Relaxed structures from a DFT study of an O vacancy holding one H in amorphous In-Al-Zn oxide (In:Al:Zn = 3:1:2)

They can include metastable forms and reference structures, such as a clean host or a free molecule. Learned potentials proposed many of the starting structures, and made any amorphous part.

A periodic cell (Al11HIn33O87Zn22, charge +1), relaxed in r2SCAN:
154
Lattice="12.4592 0 0 0 12.4592 0 0 0 12.4592" pbc="T T T"
In 5.843 10.595 0
O 7.639 12.075 0.001
Zn 12.103 9.777 0.128
Zn 8.89 10.381 0.155
Zn 10.523 7.173 0.319
O 4.8 12.435 0.283
O 11.081 5.322 0.412
O 1.804 10.749 0.445
In 4.567 3.704 0.503
Zn 11.917 12.357 0.598
Al 0.355 4.994 0.678
Zn 8.764 0.897 0.918
O 5.881 2.097 0.988
O 0.311 3.249 1.064
O 8.274 4.143 1.398
O 11.444 8.428 1.387
O 1.24 6.136 1.593
O 8.835 6.968 1.622
O 10.505 0.801 1.705
In 3.3 6.763 1.735
O 2.856 8.788 1.676
O 1.788 0.805 1.818
O 5.312 5.626 1.779
Al 5.69 0.507 1.876
Zn 2.069 2.694 1.93
O 3.233 4.152 1.972
O 12.1 10.992 1.984
O 9.022 10.192 2.138
O 5.916 11.136 2.179
Zn 7.166 2.89 2.272
In 9.874 5.086 2.413
Zn 0.2 7.373 2.522
In 1.509 10.2 2.544
O 7.523 0.976 2.663
In 7.029 6.462 2.665
In 11.885 1.995 2.828
In 9.918 8.427 2.949
O 4.474 0.776 3.144
O 6.106 8.24 3.072
In 10.452 11.496 3.215
In 7.241 9.992 3.394
O 10.989 6.63 3.455
O 10.838 3.614 3.574
Zn 4.542 11.234 3.625
Zn 2.459 0.677 3.68
In 4.486 4.837 3.655
O 1.255 2.372 3.834
O 6.098 3.294 3.77
O 3.572 6.795 3.828
O 0.985 8.565 3.773
O 8.416 5.41 3.987
O 2.632 11.143 4.023
O 11.531 0.487 4.302
Al 7.876 0.72 4.408
O 1.312 5.258 4.503
O 10.739 9.783 4.485
O 8.538 11.53 4.483
O 8.433 8.443 4.62
Zn 12 5.708 4.841
O 3.542 3.534 4.938
Al 1.801 3.661 4.878
O 5.87 5.785 4.916
Zn 1.989 7.178 4.941
In 5.028 7.995 4.907
O 5.58 10.169 4.913
In 4.915 1.948 4.965
O 6.345 0.488 5.204
O 8.647 2.113 5.324
In 7.408 3.992 5.267
Zn 12.27 8.951 5.275
Zn 10.431 3.256 5.44
O 3.301 0.69 5.629
In 9.076 6.679 5.684
O 3.097 8.67 5.965
O 10.646 5.184 6.141
O 0.289 7.268 6.103
In 9.236 9.997 6.073
In 2.627 10.779 6.148
In 11.936 0.037 6.268
O 0.503 10.517 6.252
O 5.905 3.201 6.627
O 1.429 3.279 6.564
In 6.011 11.459 6.58
O 7.844 5.408 6.803
O 11.076 2.082 6.908
O 5.439 7.486 6.941
O 10.082 11.779 6.918
In 5.41 5.335 7.007
O 9.921 8.145 7.023
In 2.609 1.623 7.285
O 3.31 5.747 7.257
O 7.398 10.074 7.415
O 1.178 0.196 7.529
In 9.175 1.2 7.463
O 4.158 11.274 7.514
Al 2.203 4.482 7.742
In 11.821 6.355 7.705
O 7.218 0.435 7.856
In 3.423 7.827 7.879
Zn 12.274 3.122 7.996
Zn 0.209 9.943 8.048
Zn 6.582 8.385 8.204
Zn 6.516 2.416 8.324
O 3.233 3.188 8.437
O 0.618 4.873 8.4
O 8.515 2.943 8.67
In 8.309 5.167 8.829
O 2.085 9.492 8.804
O 12.091 8.207 8.933
O 6.154 4.924 8.964
O 10.346 5.871 9.152
O 7.891 7.384 9.219
In 9.889 8.163 9.183
O 4.841 8.759 9.191
In 7.713 11.341 9.192
O 12.007 11.135 9.415
O 0.676 2.225 9.47
O 2.207 6.939 9.597
O 9.332 10.16 9.602
In 4.019 10.727 9.571
In 0.926 0.153 9.673
O 9.574 0.374 9.672
Al 1.162 8.341 9.841
O 5.522 1.969 9.888
Zn 3.794 2.705 10.184
Al 10.466 11.364 10.178
Zn 9.482 2.221 10.279
O 5.99 11.416 10.329
O 2.88 12.321 10.28
Al 5.564 5.168 10.571
H 10.809 3.259 10.69
O 3.854 4.8 10.835
Zn 10.539 4.96 10.899
Al 2.494 5.921 11.003
Zn 4.663 8.007 10.986
O 8.561 5.143 11.102
O 5.939 6.697 11.307
O 9.825 7.967 11.272
In 0.91 2.764 11.449
In 7.847 7.392 11.42
In 6.342 1.009 11.457
O 1.123 4.924 11.536
O 0.997 8.759 11.514
O 4.032 9.736 11.624
O 0.528 0.7 11.727
O 6.204 4.047 11.743
O 8.312 2.213 11.842
O 10.658 11.047 11.928
O 3.003 2.376 11.951
O 3.141 7.181 12.087
Al 7.885 3.906 12.165
O 7.35 9.231 12.254
In 2.674 0.157 12.446
Al 2.527 9.145 12.437

A periodic cell (Al11HIn33O87Zn22, charge +1), relaxed in HSE06:
154
Lattice="12.4592 0 0 0 12.4592 0 0 0 12.4592" pbc="T T T"
O 7.634 12.087 0.023
Zn 12.116 9.774 0.128
Zn 8.885 10.409 0.19
O 4.816 12.419 0.276
O 11.074 5.339 0.416
Zn 10.475 7.188 0.354
In 4.549 3.654 0.481
O 1.821 10.742 0.459
Zn 11.919 12.358 0.607
Al 0.342 5 0.672
Zn 8.765 0.924 0.931
O 5.883 2.081 0.981
O 0.299 3.257 1.068
O 8.286 4.139 1.395
O 11.43 8.444 1.389
O 1.239 6.126 1.591
O 10.517 0.805 1.717
In 3.295 6.742 1.728
O 8.843 6.977 1.666
O 2.843 8.76 1.666
O 1.87 0.823 1.805
O 5.324 5.643 1.806
Al 5.721 0.488 1.867
Zn 2.045 2.723 1.947
O 3.255 4.157 1.946
O 12.124 11.003 2.001
O 9.035 10.189 2.168
O 5.945 11.118 2.169
Zn 7.149 2.9 2.266
In 9.858 5.097 2.431
Zn 0.198 7.379 2.498
In 1.524 10.186 2.538
In 7.033 6.476 2.649
O 7.532 0.988 2.668
In 11.845 2.011 2.863
In 9.932 8.432 2.979
O 4.517 0.757 3.144
O 6.14 8.238 3.125
In 10.471 11.491 3.224
O 10.994 6.632 3.437
In 7.253 9.996 3.415
O 10.803 3.621 3.583
In 4.492 4.836 3.65
Zn 4.571 11.232 3.617
Zn 2.49 0.666 3.656
O 1.229 2.378 3.816
O 6.097 3.296 3.773
O 3.584 6.79 3.814
O 0.983 8.565 3.764
O 8.39 5.429 3.996
O 2.655 11.121 4.006
O 11.525 0.485 4.315
Al 7.872 0.727 4.413
O 1.306 5.262 4.501
O 10.753 9.796 4.501
O 8.54 11.539 4.485
O 8.461 8.456 4.639
Zn 11.999 5.745 4.844
O 3.529 3.506 4.884
Al 1.793 3.665 4.854
Zn 1.99 7.171 4.92
In 5.032 7.972 4.915
O 5.582 10.166 4.923
In 4.923 1.945 4.95
O 5.837 5.754 4.958
O 6.348 0.491 5.218
O 8.625 2.128 5.331
In 7.377 4.01 5.271
Zn 12.303 8.979 5.284
Zn 10.403 3.288 5.462
O 3.306 0.684 5.606
In 9.062 6.687 5.702
O 3.107 8.638 5.965
O 10.638 5.217 6.134
O 0.282 7.277 6.105
In 9.246 10.005 6.077
In 2.667 10.727 6.106
In 11.926 0.045 6.275
O 0.551 10.543 6.274
O 1.42 3.288 6.537
O 5.885 3.2 6.629
In 6.013 11.458 6.579
O 7.849 5.402 6.804
O 11.053 2.094 6.909
O 5.427 7.476 6.942
O 10.081 11.786 6.914
In 5.398 5.326 7.029
O 9.91 8.16 7.024
In 2.58 1.628 7.217
O 3.311 5.73 7.279
In 9.168 1.203 7.447
O 7.4 10.089 7.413
O 4.155 11.251 7.495
O 1.109 0.285 7.554
Al 2.189 4.472 7.731
In 11.823 6.359 7.701
O 7.228 0.425 7.851
In 3.422 7.812 7.882
Zn 12.266 3.106 8.018
Zn 0.249 9.966 8.078
Zn 6.574 8.397 8.185
Zn 6.524 2.399 8.317
O 3.178 3.148 8.423
O 0.608 4.872 8.374
O 8.512 2.935 8.655
In 8.307 5.16 8.823
O 2.097 9.462 8.805
O 12.098 8.203 8.933
O 6.158 4.927 8.971
O 10.333 5.871 9.122
O 7.893 7.395 9.188
In 9.895 8.159 9.169
O 4.827 8.76 9.182
In 7.734 11.344 9.184
O 12.014 11.161 9.426
O 0.599 2.239 9.534
O 2.212 6.924 9.603
O 9.339 10.149 9.608
In 4.025 10.723 9.562
In 0.92 0.186 9.689
O 9.554 0.354 9.683
Al 1.169 8.323 9.842
O 5.543 1.972 9.903
Zn 3.81 2.711 10.153
Al 10.468 11.357 10.183
Zn 9.462 2.215 10.273
O 6.009 11.408 10.316
O 2.863 12.282 10.281
Al 5.573 5.169 10.58
H 10.783 3.277 10.695
O 3.861 4.793 10.819
Zn 10.516 4.996 10.901
Al 2.499 5.905 11.005
Zn 4.634 7.994 10.971
O 8.534 5.132 11.079
O 9.819 7.882 11.239
O 5.94 6.707 11.289
In 7.827 7.425 11.352
In 6.346 0.998 11.462
In 0.921 2.759 11.485
O 1.13 4.914 11.542
O 1.012 8.763 11.508
O 4.045 9.729 11.629
O 0.558 0.695 11.753
O 8.298 2.215 11.845
O 6.192 4.062 11.773
O 3.016 2.367 11.922
O 10.664 11.042 11.931
O 3.146 7.161 12.086
Al 7.879 3.909 12.165
O 7.366 9.239 12.243
In 2.691 0.144 12.442
Al 2.535 9.145 12.436
In 5.854 10.591 12.444

A periodic cell (Al11HIn33O87Zn22, net moment 1 μB), relaxed in r2SCAN:
154
Lattice="12.4592 0 0 0 12.4592 0 0 0 12.4592" pbc="T T T"
In 5.831 10.555 0.05
O 7.562 11.994 0.013
Zn 8.873 10.392 0.16
O 11.264 5.633 0.319
O 1.631 10.665 0.35
O 4.789 12.422 0.291
Zn 12.103 10.276 0.394
In 4.534 3.655 0.515
Al 0.466 5.086 0.571
Zn 8.728 0.745 0.876
O 0.318 3.331 0.905
O 5.891 2.081 1.009
Zn 0.022 0.302 1.148
O 8.602 3.792 1.338
O 11.556 8.619 1.42
O 8.534 7.011 1.533
O 1.317 6.18 1.575
O 10.481 0.743 1.678
O 1.86 0.774 1.74
O 2.843 8.822 1.682
In 10.905 2.75 1.79
O 5.261 5.66 1.829
In 3.37 6.817 1.787
Al 5.65 0.508 1.899
O 3.213 4.043 2.007
Zn 1.861 2.71 2.069
In 9.737 5.389 2.198
O 9.018 10.263 2.155
O 5.864 11.146 2.209
O 12.232 11.172 2.245
Zn 7.176 2.87 2.289
Zn 0.192 7.331 2.543
O 7.502 0.926 2.67
In 1.541 10.114 2.676
In 9.913 8.473 2.83
In 6.892 6.568 2.912
O 5.893 8.338 3.06
O 4.443 0.812 3.177
O 10.958 6.657 3.349
In 10.45 11.537 3.319
In 7.187 9.98 3.397
O 10.778 3.684 3.626
Zn 2.402 0.701 3.749
In 4.458 4.829 3.668
O 6.153 3.324 3.804
O 0.962 8.484 3.832
Zn 4.549 11.323 3.75
O 1.273 2.291 3.879
O 8.412 5.4 3.921
O 3.461 6.768 3.902
O 2.612 11.194 4.093
Al 7.801 0.641 4.412
O 11.334 0.5 4.542
O 8.376 8.36 4.465
O 10.7 9.729 4.487
O 8.467 11.463 4.526
O 1.143 5.165 4.58
Zn 11.73 5.191 4.569
O 5.857 5.906 4.839
Al 1.785 3.586 4.903
In 4.902 1.992 5.018
Zn 10.687 2.275 4.968
O 3.543 3.592 5.006
Zn 1.88 7.03 5.025
In 4.912 8.06 4.963
O 5.593 10.2 4.962
O 6.281 0.472 5.221
O 8.661 1.979 5.282
In 7.585 3.911 5.265
Zn 12.22 8.872 5.315
O 3.343 0.726 5.749
In 9.079 6.707 5.653
O 3.152 8.793 6.025
O 10.681 5.451 6.123
In 9.171 9.992 6.074
O 0.455 10.451 6.276
In 2.582 10.865 6.254
O 0.589 7.511 6.42
In 11.915 12.342 6.431
O 1.444 3.216 6.595
O 5.99 3.224 6.608
In 5.986 11.459 6.643
O 7.837 5.4 6.764
O 11.11 1.944 6.952
In 5.473 5.338 6.98
O 5.454 7.472 6.974
O 9.857 8.212 7.003
O 10.006 11.698 7.013
O 3.329 5.746 7.182
In 2.574 1.596 7.434
In 9.173 1.16 7.503
O 7.36 10.034 7.457
O 1.29 0.009 7.559
In 11.874 6.332 7.617
O 4.162 11.273 7.6
Al 2.228 4.483 7.703
O 7.201 0.41 7.876
Zn 12.263 3.109 7.947
In 3.415 7.812 7.87
Zn 0.201 9.783 8.051
Zn 6.548 2.42 8.327
Zn 6.596 8.314 8.294
O 3.309 3.248 8.411
O 0.633 4.833 8.384
O 8.536 2.901 8.671
In 8.339 5.127 8.812
O 2.056 9.453 8.908
O 6.193 4.906 8.997
O 10.349 5.82 9.045
O 12.05 8.125 9.008
In 9.832 8.108 9.155
O 4.836 8.699 9.243
In 7.718 11.298 9.207
O 0.836 2.115 9.325
O 7.894 7.313 9.318
O 11.959 11.079 9.377
O 2.268 6.88 9.563
In 4.023 10.658 9.607
In 0.902 0.042 9.722
O 9.529 0.287 9.683
O 9.289 10.065 9.697
Al 1.156 8.22 9.836
O 5.547 1.968 9.88
Zn 3.883 2.825 10.156
Al 10.44 11.29 10.202
Zn 9.602 2.164 10.276
O 2.863 12.24 10.295
O 5.982 11.374 10.353
Al 5.708 5.192 10.645
H 10.898 3.071 10.68
O 3.985 4.831 10.879
Zn 10.495 5.51 10.956
Al 2.626 5.938 10.992
O 8.594 5.04 11.127
Zn 4.784 8.019 11.064
O 10.018 7.587 11.229
In 0.977 2.779 11.289
In 6.32 0.946 11.428
O 6.057 6.712 11.404
O 1.259 4.931 11.467
O 0.908 8.452 11.557
O 3.992 9.724 11.676
O 0.527 0.747 11.755
O 8.28 2.056 11.755
O 6.264 4.045 11.85
In 8.002 7.292 11.757
O 3.043 2.376 11.865
O 10.587 10.992 11.935
Al 7.954 3.748 12.124
O 3.2 7.206 12.104
Zn 11.616 7.671 12.235
O 7.379 9.213 12.266
In 2.714 0.139 12.381
Al 2.458 9.066 12.433

A periodic cell (Al11HIn33O87Zn22, net moment 1 μB), relaxed in HSE06:
154
Lattice="12.4592 0 0 0 12.4592 0 0 0 12.4592" pbc="T T T"
In 5.845 10.553 0.036
O 7.564 12.013 0.035
Zn 8.876 10.402 0.181
O 11.301 5.645 0.261
O 4.794 12.397 0.287
Zn 12.106 10.259 0.388
O 1.644 10.651 0.368
In 4.52 3.61 0.5
Al 0.484 5.09 0.552
Zn 8.742 0.774 0.891
O 0.35 3.339 0.905
O 5.882 2.054 0.998
Zn 0.037 0.308 1.166
O 8.468 3.879 1.354
O 11.536 8.612 1.404
O 1.332 6.168 1.571
O 8.528 7.013 1.554
O 1.888 0.772 1.733
O 10.508 0.781 1.694
O 2.849 8.808 1.674
In 10.924 2.793 1.785
In 3.37 6.814 1.786
Al 5.671 0.479 1.889
O 5.252 5.692 1.857
O 3.249 4.023 2.004
Zn 1.873 2.712 2.079
In 9.698 5.37 2.209
O 9.035 10.255 2.178
O 5.885 11.123 2.203
O 12.242 11.163 2.241
Zn 7.136 2.857 2.294
Zn 0.184 7.331 2.508
O 7.503 0.926 2.678
In 1.551 10.103 2.66
In 9.919 8.462 2.842
In 6.887 6.56 2.917
O 5.928 8.335 3.113
O 4.471 0.792 3.171
O 10.954 6.635 3.3
In 10.472 11.521 3.323
In 7.201 9.981 3.417
Zn 2.427 0.685 3.73
O 10.785 3.655 3.654
In 4.454 4.834 3.674
Zn 4.564 11.31 3.74
O 6.143 3.329 3.82
O 0.956 8.48 3.806
O 1.295 2.275 3.88
O 8.4 5.413 3.943
O 3.463 6.769 3.901
O 2.622 11.169 4.081
Al 7.798 0.64 4.42
O 8.407 8.374 4.484
O 10.713 9.728 4.492
O 8.469 11.463 4.531
O 11.334 0.467 4.561
O 1.132 5.151 4.57
Zn 11.712 5.191 4.556
Al 1.785 3.582 4.893
O 5.843 5.895 4.851
In 4.911 1.99 5
Zn 10.669 2.238 4.969
O 3.541 3.579 4.992
Zn 1.861 7.01 5.002
In 4.912 8.048 4.972
O 5.595 10.203 4.97
O 6.285 0.478 5.238
O 8.645 1.986 5.282
In 7.572 3.915 5.27
Zn 12.257 8.897 5.315
O 3.363 0.71 5.724
In 9.062 6.721 5.676
O 3.17 8.784 6.037
O 10.685 5.512 6.112
In 9.184 9.998 6.075
In 2.604 10.837 6.236
O 0.488 10.471 6.3
O 0.594 7.511 6.413
In 11.914 12.341 6.449
O 1.433 3.215 6.582
O 5.98 3.229 6.609
In 5.984 11.46 6.642
O 7.837 5.394 6.761
O 11.099 1.932 6.957
In 5.471 5.334 6.982
O 5.441 7.458 6.973
O 9.829 8.229 7.02
O 10.011 11.698 7.014
O 3.338 5.723 7.21
In 2.572 1.598 7.361
In 9.183 1.153 7.519
O 7.352 10.047 7.453
O 1.267 0.062 7.573
In 11.871 6.354 7.614
O 4.158 11.27 7.592
Al 2.214 4.473 7.702
O 7.221 0.4 7.872
In 3.409 7.797 7.872
Zn 12.253 3.105 7.96
Zn 0.22 9.812 8.086
Zn 6.568 2.411 8.321
O 0.619 4.844 8.35
Zn 6.587 8.321 8.28
O 3.25 3.203 8.413
O 8.538 2.91 8.653
In 8.328 5.148 8.807
O 2.059 9.442 8.913
O 6.195 4.912 8.995
O 10.332 5.831 9.028
O 12.048 8.134 9.008
In 9.821 8.109 9.164
O 4.819 8.702 9.231
In 7.723 11.294 9.197
O 7.887 7.321 9.298
O 0.741 2.141 9.39
O 11.964 11.122 9.384
O 2.263 6.88 9.56
In 4.024 10.656 9.602
In 0.901 0.083 9.728
O 9.531 0.307 9.692
O 9.299 10.082 9.682
Al 1.155 8.217 9.839
O 5.576 1.951 9.885
Zn 3.927 2.839 10.132
Al 10.44 11.307 10.204
Zn 9.566 2.197 10.28
O 5.997 11.367 10.347
O 2.845 12.205 10.305
Al 5.713 5.203 10.641
H 10.817 3.21 10.697
O 3.989 4.839 10.839
Zn 10.477 5.421 10.932
Al 2.635 5.939 10.981
O 8.547 5.049 11.121
Zn 4.779 8.013 11.051
O 9.991 7.578 11.217
In 1.022 2.774 11.322
In 6.327 0.941 11.441
O 6.068 6.719 11.398
O 1.293 4.915 11.464
O 0.908 8.454 11.557
O 4.005 9.72 11.677
O 0.563 0.747 11.776
O 8.271 2.081 11.781
O 3.076 2.364 11.844
O 6.221 4.039 11.846
In 8.003 7.294 11.767
O 10.589 10.996 11.931
Al 7.911 3.768 12.134
O 3.205 7.201 12.098
Zn 11.591 7.643 12.224
O 7.386 9.217 12.268
In 2.72 0.113 12.381
Al 2.466 9.057 12.427

A periodic cell (Al11HIn33O87Zn22, charge -1), relaxed in r2SCAN:
154
Lattice="12.4592 0 0 0 12.4592 0 0 0 12.4592" pbc="T T T"
O 11.351 5.729 0.041
In 5.853 10.583 0.008
Zn 8.918 10.339 0.097
O 4.793 12.407 0.295
Zn 12.103 10.275 0.362
O 1.649 10.668 0.351
In 4.521 3.684 0.536
Al 0.464 5.099 0.5
Zn 8.808 0.761 0.892
O 0.313 3.352 0.887
O 5.852 2.069 0.996
Zn 12.445 0.356 1.163
O 7.791 4.412 1.411
O 11.599 8.611 1.383
O 8.612 7.08 1.533
O 1.308 6.148 1.56
O 1.853 0.773 1.731
O 10.537 0.849 1.745
O 2.85 8.821 1.667
O 5.147 5.624 1.754
In 3.329 6.813 1.767
Al 5.658 0.494 1.892
In 10.861 2.913 1.905
Zn 1.788 2.705 2.092
O 3.197 3.966 2.051
In 9.713 5.322 2.059
O 9.059 10.253 2.114
O 5.915 11.133 2.186
O 12.23 11.178 2.212
Zn 7.132 2.864 2.282
Zn 0.174 7.302 2.522
O 7.522 0.965 2.662
In 6.911 6.376 2.735
In 1.515 10.093 2.655
In 9.942 8.443 2.795
O 6.004 8.217 3.014
O 4.457 0.77 3.174
O 10.948 6.608 3.291
In 7.23 9.917 3.342
In 10.479 11.52 3.326
Zn 2.43 0.665 3.719
In 4.411 4.8 3.669
Zn 4.567 11.271 3.705
O 6.117 3.297 3.826
O 0.968 8.451 3.814
O 1.335 2.241 3.915
O 11.063 3.513 3.88
O 8.466 5.397 3.925
O 3.47 6.76 3.88
O 2.63 11.159 4.061
Al 7.825 0.637 4.407
O 8.416 8.43 4.526
O 10.744 9.699 4.465
O 8.497 11.462 4.482
O 11.386 0.391 4.621
O 1.17 5.172 4.615
Zn 11.727 5.189 4.572
O 5.862 5.855 4.785
Al 1.774 3.574 4.918
In 4.972 8.004 4.899
O 5.623 10.149 4.897
In 4.909 1.971 5.02
Zn 1.895 7.024 5.027
Zn 10.754 2.154 5.08
O 3.538 3.577 5.063
O 6.296 0.445 5.197
In 7.608 3.905 5.235
O 8.671 1.959 5.307
Zn 12.247 8.852 5.317
In 9.085 6.72 5.626
O 3.382 0.671 5.754
O 3.188 8.774 5.981
In 9.181 9.972 6.047
O 10.705 5.527 6.142
In 2.605 10.838 6.229
O 0.488 10.435 6.281
O 0.64 7.534 6.461
In 11.906 12.283 6.529
O 1.419 3.195 6.608
O 6.009 3.207 6.597
In 5.988 11.423 6.59
O 7.842 5.404 6.733
In 5.468 5.316 6.925
O 5.456 7.449 6.928
O 9.868 8.222 7.036
O 9.967 11.672 7.039
O 11.116 1.878 7.061
O 3.33 5.727 7.181
In 2.59 1.585 7.398
O 7.335 10.021 7.44
O 1.315 0.007 7.582
In 9.169 1.155 7.558
In 11.866 6.382 7.643
O 4.187 11.214 7.579
Al 2.217 4.473 7.701
In 3.407 7.799 7.829
O 7.2 0.404 7.859
Zn 12.266 3.111 7.968
Zn 0.198 9.799 8.057
Zn 6.553 2.425 8.31
Zn 6.574 8.308 8.254
O 3.295 3.223 8.4
O 0.62 4.846 8.373
O 8.512 2.956 8.692
In 8.324 5.206 8.787
O 6.189 4.945 8.937
O 2.057 9.497 8.901
O 12.042 8.171 9.021
O 10.332 5.881 9.093
In 9.818 8.172 9.192
O 4.818 8.661 9.227
In 7.65 11.294 9.19
O 7.879 7.346 9.294
O 11.923 11.157 9.322
O 0.794 2.138 9.375
O 2.228 6.913 9.515
In 4.008 10.64 9.595
In 0.91 0.064 9.733
O 9.551 0.424 9.717
O 9.271 10.177 9.666
O 5.547 1.874 9.825
Al 1.157 8.265 9.828
Zn 3.948 2.852 10.135
Al 10.422 11.39 10.191
Zn 9.489 2.282 10.331
O 2.865 12.232 10.303
O 5.95 11.364 10.354
H 10.814 3.319 10.635
Al 5.663 5.226 10.564
O 3.95 4.882 10.726
Zn 10.55 5.072 10.852
Al 2.614 5.97 10.931
Zn 4.809 8.014 11.07
O 8.56 5.121 11.159
In 1.067 2.771 11.328
O 9.929 7.966 11.278
O 1.324 4.903 11.443
O 6.074 6.687 11.414
In 6.327 1.028 11.473
O 0.916 8.495 11.54
O 6.129 3.938 11.654
O 4.001 9.717 11.661
O 0.549 0.754 11.768
O 3.116 2.383 11.849
In 8.036 7.298 11.752
O 8.348 2.254 11.947
O 10.604 11.085 11.923
O 3.19 7.212 12.07
Al 7.785 3.919 12.187
Zn 11.566 7.669 12.154
O 7.362 9.228 12.253
In 2.717 0.118 12.391
Al 2.465 9.071 12.415
O 7.612 12.074 12.422

A periodic cell (Al11HIn33O87Zn22, charge -1), relaxed in HSE06:
154
Lattice="12.4592 0 0 0 12.4592 0 0 0 12.4592" pbc="T T T"
O 11.384 5.739 0.003
Zn 8.902 10.357 0.125
O 4.791 12.391 0.294
Zn 12.096 10.281 0.368
O 1.653 10.656 0.376
In 4.521 3.656 0.545
Al 0.475 5.106 0.49
Zn 8.804 0.788 0.897
O 0.315 3.362 0.893
O 5.85 2.05 0.989
Zn 12.456 0.373 1.186
O 7.774 4.406 1.419
O 11.575 8.616 1.375
O 8.596 7.076 1.54
O 1.311 6.145 1.562
O 1.878 0.777 1.727
O 10.546 0.894 1.733
O 2.849 8.805 1.658
O 5.138 5.638 1.776
In 3.323 6.806 1.765
Al 5.68 0.47 1.885
In 10.87 2.949 1.91
Zn 1.793 2.711 2.099
O 3.217 3.959 2.051
In 9.683 5.324 2.077
O 9.062 10.248 2.14
O 5.928 11.111 2.178
O 12.232 11.183 2.215
Zn 7.109 2.857 2.286
Zn 0.161 7.31 2.499
In 1.522 10.09 2.635
O 7.518 0.958 2.666
In 6.901 6.375 2.739
In 9.938 8.44 2.807
O 6.027 8.212 3.062
O 4.487 0.753 3.17
O 10.938 6.612 3.273
In 10.485 11.507 3.332
In 7.233 9.917 3.365
Zn 2.459 0.654 3.701
In 4.402 4.804 3.677
Zn 4.577 11.257 3.69
O 6.109 3.299 3.832
O 0.964 8.46 3.792
O 1.362 2.229 3.918
O 11.104 3.496 3.882
O 8.445 5.406 3.933
O 3.474 6.76 3.875
O 2.638 11.136 4.047
Al 7.821 0.64 4.412
O 8.438 8.438 4.532
O 10.75 9.706 4.472
O 8.495 11.465 4.49
O 11.368 0.384 4.616
O 1.169 5.163 4.608
Zn 11.72 5.193 4.561
O 5.845 5.838 4.803
Al 1.773 3.571 4.911
In 4.973 7.986 4.91
O 5.619 10.149 4.905
In 4.917 1.968 5.006
Zn 1.882 7.015 5.005
Zn 10.716 2.147 5.074
O 3.539 3.562 5.055
O 6.302 0.452 5.219
In 7.587 3.913 5.237
O 8.654 1.98 5.283
Zn 12.277 8.88 5.315
In 9.075 6.729 5.637
O 3.401 0.653 5.733
O 3.204 8.749 5.99
In 9.195 9.981 6.049
O 10.71 5.575 6.128
In 2.631 10.795 6.2
O 0.524 10.46 6.298
O 0.639 7.535 6.447
In 11.916 12.298 6.509
O 1.412 3.192 6.598
O 6.002 3.21 6.601
In 5.986 11.423 6.589
O 7.85 5.398 6.729
In 5.47 5.307 6.937
O 5.451 7.431 6.929
O 9.838 8.236 7.04
O 9.995 11.668 7.034
O 11.101 1.877 7.051
O 3.344 5.699 7.212
In 2.587 1.582 7.331
O 7.325 10.032 7.436
O 1.273 0.07 7.6
In 9.193 1.133 7.591
In 11.873 6.394 7.635
O 4.179 11.207 7.565
Al 2.21 4.457 7.704
In 3.407 7.776 7.833
O 7.227 0.391 7.864
Zn 12.261 3.103 7.978
Zn 0.218 9.842 8.089
Zn 6.567 8.308 8.246
Zn 6.581 2.413 8.307
O 0.613 4.854 8.344
O 3.241 3.174 8.409
O 8.526 2.953 8.683
In 8.327 5.213 8.779
O 6.209 4.941 8.941
O 2.064 9.484 8.899
O 12.043 8.178 9.009
O 10.324 5.885 9.074
In 9.811 8.171 9.183
O 4.802 8.663 9.214
In 7.644 11.278 9.186
O 7.88 7.347 9.279
O 0.703 2.166 9.44
O 11.939 11.173 9.361
O 2.223 6.911 9.513
In 3.994 10.635 9.585
In 0.9 0.108 9.738
O 9.559 0.424 9.725
O 9.274 10.182 9.651
O 5.578 1.883 9.841
Al 1.156 8.262 9.822
Zn 3.977 2.869 10.122
Al 10.42 11.388 10.197
Zn 9.473 2.288 10.339
O 5.949 11.351 10.344
O 2.841 12.202 10.31
Al 5.677 5.234 10.564
H 10.803 3.328 10.654
O 3.963 4.898 10.675
Zn 10.532 5.085 10.846
Al 2.624 5.966 10.92
Zn 4.791 8.008 11.054
O 8.54 5.125 11.162
O 9.916 7.946 11.257
In 1.089 2.769 11.358
O 6.08 6.701 11.399
In 6.319 1.021 11.483
O 1.359 4.888 11.455
O 0.919 8.502 11.531
O 6.109 3.957 11.678
In 8.03 7.308 11.75
O 4.001 9.713 11.658
O 0.586 0.752 11.791
O 3.135 2.388 11.84
O 10.589 11.081 11.925
O 8.332 2.265 11.954
O 3.19 7.202 12.064
Zn 11.554 7.673 12.145
Al 7.772 3.928 12.196
O 7.359 9.236 12.253
In 2.716 0.102 12.39
Al 2.465 9.064 12.411
O 7.595 12.089 12.439
In 5.848 10.579 12.453
